Calculated properties

α-Ti$_{3}$O$_{5}$ / r²SCAN, with independent particles / extinction coefficient k of the film at 193 nm: 1.07 / real part of the film's complex refractive index at 193 nm: 2.20 / film thickness required to reach an optical density of 3 at 193 nm: 98 nm
La$_{3}$FeO$_{6}$ in Cmc2$_{1}$, No. 36 / r²SCAN+U, with HSE06's ε∞ / ε$_{s}$: 17
Cu$_{2}$Ga$_{2}$Te$_{3}$S in C2, No. 5 / strained cells' levels (r²SCAN, without spin-orbit coupling) / deformation potential E$_{def}$ of the valence band: 2.1 eV
Sc$_{3}$CoC$_{4}$ in Immm, No. 71 / r²SCAN+rVV10 / shear modulus μ: 134 GPa / modulus of elasticity: 325 GPa
CaGeO$_{3}$ wollastonite / r²SCAN with independent particles and HSE06's gap, at long wavelengths / Δn(ω→0) in the IPA: 0.043 / long-wavelength refractive index (IPA): 1.68
Ge$_{3}$As$_{2}$P in C2/m, No. 12 / r²SCAN+rVV10, quasi-harmonic to first order / axial thermal expansivity (1/c)(dc/dT) at 300 K from the r2SCAN meta-GGA: 7.1 ×10⁻⁶ K⁻¹
MgAl$_{2}$Te$_{4}$ in I-4, No. 82, (101) facet / r2SCAN (remark: may be polar) / surface energy γ: 0.4 J m⁻²
CsCuCdS2 in Cmme, (010) surface / r2SCAN / surface energy γ: 0.3 J m⁻²
Er$_{2}$TeO$_{6}$ in P4$_{2}$/mnm, No. 136 / r2SCAN / mass per unit volume: 7.76 g cm⁻³ / E$_{compound}$ − E$_{competing}$ phases: 65 meV atom⁻¹
RbLaO$_{2}$ in R-3m, No. 166 / r2SCAN / magnetic moment per atom: 0.0 Bohr magnetons per atom
Ca$_{2}$Bi$_{2}$O$_{5}$ in P-1, No. 2 / r²SCAN+rVV10 / mass per unit volume: 6.59 g cm⁻³ / E$_{compound}$ − E$_{competing}$ phases: 9 meV atom⁻¹ / cohesion energy: 4.86 eV atom⁻¹ [experimental value: density = 6.468 g/cm³ (from XRD lattice parameters)]
Sr3Y(BO3)3 in R-3 / HSE06 / calculated band-gap energy: 6.3 eV
V$_{2}$Si$_{2}$O$_{7}$ in P-1, No. 2 / Boltzmann equation in the hybrid HSE06 (remark: without scattering by spins) / lattice thermal conductivity anisotropy κ$_{max}$/κ$_{min}$ at 300 K (HSE06): 1.05 / smallest principal value of the lattice thermal conductivity tensor at 300 K (HSE06): 6.20 W/(m K) / average κ$_{L}$ at 300 K (HSE06, BTE): 6.37 W/(m K)
Ti$_{8}$C$_{3}$N$_{4}$ in C2/m, No. 12 / r2SCAN / average volume per atom: 10 Å3/atom
Cs$_{3}$HgI$_{5}$ in Pbca, No. 61 / r²SCAN+rVV10 / lowest optical phonon frequency at Γ: 14 cm-1 / highest phonon frequency at Γ with the non-analytical term correction: 144 cm-1
Sr$_{2}$BiScO$_{6}$ in P2$_{1}$/c, No. 14 / strained cells' stresses (r²SCAN+rVV10) / longitudinal modulus M passed to AMSET: 250 GPa
Li$_{4}$Fe(As$_{3}$O$_{9}$)$_{2}$·4H$_{2}$O in P-1, No. 2 / r²SCAN+U (remark: the magnetic order is undecided) / magnetic moment per atom: 0.1 Bohr magnetons per atom
Zn$_{2}$Si$_{3}$O$_{8}$ in P4$_{3}$32, No. 212 / HSE06, on the structure from r²SCAN / ε$_{∞}$ (HSE06): 3.15
Ca$_{2}$ScMn$_{6}$Si$_{6}$ in I4/mmm, No. 139 / r²SCAN, for the best-conducting or the mean polarisation (remark: above a zero of ε1 at 0.52 eV that is too damped to count) / lowest plasmon energy (best-conducting or mean polarization): 16.33 eV
Ni12Ga3Sn in P4/mmm / r2SCAN (remark: the magnetic order is undecided) / magnetic moment per atom: 0.2 Bohr magnetons per atom
Ti$_{2}$MoB$_{6}$ in P6/mmm, No. 191 / r2SCAN / magnetic moment per atom: 0.0 Bohr magnetons per atom
Ca$_{2}$ZnN$_{2}$ in I4/mmm, No. 139 / r²SCAN, from the elastic constants / polycrystalline longitudinal sound velocity: 6.52 km/s / v$_{t}$ (polycrystal): 3.68 km/s / Debye temperature (T$_{D}$) derived from the elastic tensor: 478 K
Mn2CoB2 in Cmmm / r2SCAN / shear modulus μ: 162 GPa / modulus of elasticity: 391 GPa
AgAlCl$_{4}$ in I-4, No. 82, (100) facet / r²SCAN+rVV10 / IP: 7.7 eV